Calculated properties

Task: estimate the r²SCAN result for CaMgIr4 (F-43m).
Answer: nearest-neighbour Ir–Ir distance 2.62 Å, Ca–Ir nearest-neighbor distance 3.08 Å and Mg–Ir nearest-neighbor distance 3.08 Å

Q: What does r²SCAN give for L21 Ni2ZrAl?
A: The Ni–Al nearest-neighbor distance is 2.63 Å and the Ni–Zr nearest-neighbor distance is 2.63 Å.